First-principles data

Task: estimate the r²SCAN result for the Si-terminated fluorite CoSi2(111) / 3.3 C atoms per nm² / Si-terminated fluorite CoSi2(111) junction (listed from the bottom up, close-packed rows parallel, the two leads aligned) (remark: an idealized interface; a lower structure may exist).
Answer: net Bader charge per area of the C -6.8 e/nm²

Q: What does r²SCAN give for the bcc Mo(110) / 7.1 C atoms per nm² / bcc W(110) junction (listed bottom to top, strain ≤ 0.3%, close-packed rows parallel) (remark: an idealized interface; a lower structure may exist)?
A: The net Bader charge per area of the C is -10.7 e/nm².

Q: What does r²SCAN give for the bcc W(110) / 7 C atoms per nm² / bcc W(110) junction (listed from the bottom up, close-packed rows parallel) (remark: an idealized interface)?
A: The net Bader charge per area of the C is -11.7 e/nm².